At the r2SCAN level, YCu$_2$Ga$_3$ in P6/mmm, No. 191 shows a 4d-projected electron count per Y site in the occupied bands of 2.2, a mean energy of the filled yttrium 4d states measured from the Fermi level of -2.70 eV, a 3d-projected electron count per Cu site in the occupied bands of 9.7, a mean energy of the filled copper 3d states measured from the Fermi level of -4.01 eV, a 4s-projected electron count per Ga site in the occupied bands of 1.0 and a mean energy of the filled gallium 4s states measured from the Fermi level of -7.56 eV.

At the r2SCAN+rVV10 level, TlBiPo$_2$ in R$\bar{3}$m, No. 166 shows a bulk modulus of 34 GPa.

According to r2SCAN+rVV10, CaIn$_4$SnS$_8$ in R3m, No. 160 has a visible light transmittance of a 10 nm film of 78 %, a hyperbolic window width of 0.01 eV and a mean interband ε″ (800–2500 nm) of 0.86.

At the r2SCAN+rVV10 level, Y2Te in Pnma shows a 4d-projected electron count per Y site in the occupied bands of 2.2, a mean energy of the filled yttrium 4d states measured from the Fermi level of -1.74 eV, a 5s-projected electron count per Te site in the occupied bands of 1.6, a mean energy of the filled tellurium 5s states measured from the Fermi level of -12.61 eV, a 5p-projected electron count per Te site in the occupied bands of 4.3 and a mean energy of the filled tellurium 5p states measured from the Fermi level of -4.45 eV.

According to r2SCAN+rVV10, In$_2$PaBr$_6$ in P2$_1$/c, No. 14 has a first-neighbor distance r(Pa–Br) of 2.80 angstrom and a first-neighbor distance r(In–Br) of 3.27 angstrom.

At the r2SCAN level, V$_2$Zn$_3$ in I4/mmm, No. 139 shows a NN V–V separation of 2.62 angstrom and a NN Zn–Zn separation of 2.62 angstrom.

According to r2SCAN, LaNiRhIn in Pmma, No. 51 has a volume-normalised absorption cross-section of a small spherical particle in water over 400–700 nm of 18 μm²/μm³ and a volume-normalised absorption cross-section of a small spherical particle in water over 700–1350 nm of 5.4 μm²/μm³.

According to r2SCAN, Sc$_4$RhAu$_2$Zn in R$\bar{3}$m, No. 166 has a volume-normalised absorption cross-section of a small spherical particle in water over 400–700 nm of 23 μm²/μm³ and a volume-normalised absorption cross-section of a small spherical particle in water over 700–1350 nm of 8.2 μm²/μm³.

At the r2SCAN level, La$_4$VOSe$_6$ in P6$_3$mc, No. 186 shows a hull distance of 0.0 meV/atom, an E$_{coh}$ per atom of 5.56 eV/atom and a volumetric mass density of 6.20 g/cm³.

According to r2SCAN, EuVO4 in I41/a has a bulk modulus divided by modulus of rigidity of 2.36, a longitudinal elastic wave velocity (v$_l$) of 6.01 km/s, a transverse sound velocity of 3.13 km/s, a Debye sound velocity v$_D$ of 3.50 km/s, a θ$_{Debye}$ of 451 K and a κ$_{ph}$,min of 1.3 W/(m·K).

According to r2SCAN, Sr$_2$Ni$_3$Si$_2$ in Pmma, No. 51 has a 3d-projected electron count per Ni site in the occupied bands of 9.0, a mean energy of the filled nickel 3d states measured from the Fermi level of -1.95 eV, a 3p-projected electron count per Si site in the occupied bands of 3.6 and a mean energy of the filled silicon 3p states measured from the Fermi level of -2.95 eV.

At the r2SCAN level, LaYPd in P2$_1$/c, No. 14 shows a mean Bader charge on lanthanum atoms of 1.00 e, a mean Bader charge on yttrium atoms of 0.95 e and a mean Bader charge on palladium atoms of -1.95 e.

According to r2SCAN, TiMnRu$_2$ in Fm$\bar{3}$m, No. 225 has a density of states at the Fermi energy of 0.70 per eV per atom.

At the r2SCAN+U level, FeAlTiO$_5$ in Cmc2$_1$, No. 36 shows a ΔH$_f$ of -2.79 eV/atom.

According to r2SCAN+U+rVV10, Mn2BrF3 in P-3m1 has an electron band mass of 0.44 m₀.

According to r2SCAN, Ba3In2OsO9 in Immm has a Fermi-level DOS projected onto Ba 5d orbitals (per eV per Ba atom) of 0.058, a Fermi-level DOS projected onto In 5s orbitals (per eV per In atom) of 0.001, a Fermi-level DOS projected onto In 5p orbitals (per eV per In atom) of 0.014, a Fermi-level DOS projected onto Os 5d orbitals (per eV per Os atom) of 2.27 and a Fermi-level DOS projected onto O 2p orbitals (per eV per O atom) of 0.28.